First-principles data

CH3COOH/Cu₂O(111) (clean surface), coverage 0.81 × 10¹⁴ cm⁻², molecular state | r2SCAN+rVV10 | binding energy to the surface (negative if bound): -1.60 eV
gaseous CpH, name: cyclopentadiene | r2SCAN-D4//ωB97X-D3(BJ) | adiabatic IE: 8.14 eV
non-crystalline In–Ga–Zn oxide with [In]:[Ga]:[Zn] = 1:1:2, In atom (neighbours O at 2.01, 2.11, 2.20, 2.25 and 2.26 Å; nearest metal Zn at 2.96 Å; 2.32 Å from the defect) at an O vacancy (charge +1; the missing O was bonded to 1 In, 1 Ga and 2 Zn; nearest metals Zn at 1.7 Å, Zn at 2.0 Å, In at 2.3 Å, Ga at 2.9 Å and Ga at 3.7 Å) | r2SCAN meta-GGA (remark: not checked against measurements; a learned potential made the glass; this method's Ga and In couplings were 30 to 70% too small in two measured radicals; the isotropic part lacks core polarization; this form is never the stable one in HSE06) | Fermi contact term for ¹¹⁵In: 92.0 MHz | ¹¹⁵In hyperfine interaction along the principal axis of weakest coupling: 75.0 MHz | ¹¹⁵In HFCC (intermediate-magnitude principal component): 80.0 MHz | ¹¹⁵In HFCC (largest-magnitude principal component): 121 MHz
CCHCHC(ads) → 2 CHC(ads) on Ni(111) | harmonic transition-state theory on optB88-vdW//rev-vdW-DF2 (remark: the same calculation in rev-vdW-DF2 missed its lab check on barriers) | log10 kf(200 °C) in s⁻¹: -1.1 | log10 kf(300 °C) in s⁻¹: 1.4 | log10 kf(400 °C) in s⁻¹: 3.3 | common logarithm of the rate constant of the back reaction in s⁻¹ per site, at 300 °C and unit coverages: 3.1
single K atom on unsupported 1H-phase TaS₂ monolayer with one substitutional O at an upper-face S site, relaxed adsorption configuration, approached from below | rev-vdW-DF2 (remark: the same calculation in r2SCAN+rVV10 missed its lab check) | z − z_mid, with z_mid the mid-plane of the sheet: -3.95 Å
two-atom system of uncharged Sn and Lu in free space, lowest state found, a positive value means Lu is the positive end of the dipole | scalar-relativistic r2SCAN | net electric dipole at a pair distance of 1.5 Å: 3.47 D | net electric dipole at a pair distance of 1.6 Å: 3.30 D | net electric dipole at a pair distance of 1.8 Å: 3.20 D | net electric dipole at a pair distance of 2 Å: 3.72 D | net electric dipole at a pair distance of 2.2 Å: 2.73 D | net electric dipole at a pair distance of 2.4 Å: 3.44 D
MgCp2 adsorbed on bare rutile TiO2(110), coverage 0.87 × 10¹⁴ cm⁻², molecular state | r2SCAN+rVV10 (remark: partly dissociated, with a bond stretched by over 18%) | adsorbate net charge from Bader analysis: 0.44 e | adsorbate-induced shift of the vacuum level: -0.57 eV
NH* → H* + N* on Ir(111) | RPBE//rev-vdW-DF2 | transition-state energy relative to the adsorbed reactant: 1.20 eV
tantalum disilicide (TaSi₂) (#181), (10-10) facet, outer planes as cut: Si/Ta2/Si/Si2 at depths of 0.0/0.8/1.5/2.2 Å | optB88-vdW//rev-vdW-DF2 (remark: not checked against measurements) | electron work function: 4.63 eV; vs experiment: TaSi2 (P6222): work function 4.71 eV (298 K)
clean ruthenium (0001) surface, bis(ethylcyclopentadienyl)ruthenium adsorbed on a full inhibitor layer of 1,2-ethanedithiol (bound by ethanedithiol → C2H5S2* + ½ H2; 3.2 per nm²), less one molecule per cell,, 1.57 nm² surface unit cell, gas-phase pressure of 10 Pa | transition-state theory on r2SCAN+rVV10 (remark: not checked against measurements; with estimated vibrations) | log10 of the fractional coverage of physisorbed or chemisorbed intact molecules in equilibrium with the gas at 250 °C, not counting reactions: -3.3
hydrogen ad-atom on a free-standing SnO sheet one layer thick | rev-vdW-DF2 | charge state with the lowest formation energy at midgap EF: 1 e
bare C54-TiSi₂(001) slab, reaction Hf(NEtMe)4 → C12H31HfN4* + H* (by C-H scission, with further changes of bonds; Hf(NEtMe)4 = tetrakis(ethylmethylamido)hafnium), 1.57 nm² supercell | optB88-vdW//r2SCAN+rVV10 (remark: not checked against measurements; other bonds change too; the slab has a lower form) | reaction energy from the separated reactants to the adsorbed products: -2.33 eV
amorphous InGaZnO₄ (a-InGaZnO₄), In atom (bonded to 5 O; 3.23 Å from the defect) at an O vacancy (charge +2; the missing O was bonded to 1 In, 1 Ga and 1 Zn; nearest metals In at 2.2 Å, Ga at 2.4 Å, Zn at 2.7 Å, Zn at 2.8 Å and In at 3.2 Å) | r2SCAN meta-GGA (remark: not checked against measurements; a learned potential made the glass; without the cell's charged background, about 0.2 eV higher per unit of positive charge; with the core hole its sign may differ) | In 1s BE shift (initial state only) vs. mean In BE of the defect-free film: 0.23 eV | change in the atom's initial-state In 1s binding energy on introducing the defect: 0.28 eV
GaAs (F-43m), under a constant hydrostatic pressure of 4 GPa, in tension along [100], other stresses relaxed, stress and strain counted from the hydrostatic state | r2SCAN meta-GGA | true tensile stress at 1% strain: 0.93 GPa | true tensile stress at 2.5% strain: 2.36 GPa | true tensile stress at 5% strain: 4.86 GPa | true tensile stress at 7.5% strain: 7.49 GPa | true tensile stress at 10% strain: 10.1 GPa | true tensile stress at 12.5% strain: 12.8 GPa
overall reaction MoI₄(g) + 4 SiH(CH₃)₃(g) → Mo(s) + 4 SiI(CH₃)₃(g) + 2 H₂(g) | ωB97M-V with measured sublimation enthalpies (remark: this method missed its lab check) | enthalpy change of the reaction at 298 K: -3.93 eV
a-Al₂O₃-coated a-In₃GaZn₂O₈, Al atom (bonded to 4 O at 1.74 to 1.76 Å; 4.3 Å into the amorphous Al2O3 from the interface) in a stack | HSE06 ΔSCF (remark: atoms' shifts narrowly missed their lab check; one small model of the interface; the frozen core made Al's shifts 12% off in test molecules) | aluminum 2p binding energy minus its average over the interior of the amorphous Al₂O₃ layer: -0.52 eV